DFT results

At the r2SCAN+rVV10 level, Li8NpTe6 [R-3, no. 148] shows a ΔE to next VB (same spin) of 0.00 eV.

At the r2SCAN meta-GGA level, Ba4Ti2IrO10 [Cmce] shows a ΔE to next VB (same spin) of 0.00 eV.

At the r2SCAN meta-GGA level, SrNiPaS3 [Cmcm, no. 63] shows a ΔE to next VB (same spin) of 0.00 eV.

According to r2SCAN+U, Ac2MnFeO6 [Cmmm, no. 65] has a ΔE to next VB (same spin) of 0.94 eV.

According to r2SCAN meta-GGA, Cs2U3RuO12 [R-3m] has a ΔE to next VB (same spin) of 0.52 eV.

At the r2SCAN meta-GGA level, Tl3AgMg2F9 [C2/m] shows a ΔE to next VB (same spin) of 0.11 eV.

According to r2SCAN+rVV10, InGa4S7 [Pmn2_1, no. 31] has a ΔE to next VB (same spin) of 0.00 eV.

According to r2SCAN+U, Ag2MnFe2(PO4)3 [C2/c, no. 15] has a ΔE to next VB (same spin) of 0.00 eV.